[r2SCAN+rVV10] clean m-ZrO2(-111), surface Zr atom (bonded to 6 O, and to I of the adsorbate; 1.2 Å below the adsorbate-free surface's top heavy atom; one of 2 alike) beside intact adsorbed SiH2I2, 0.75 nm⁻² coverage (remark: partly dissociated, with a bond stretched by over 18%; at best metastable, as a reacted form is lower): smallest bonded Zr–O distance = 2.02 Å, longest Zr–O bond length = 2.28 Å, substrate–adsorbate bond distance d(Zr–I) = 3.35 Å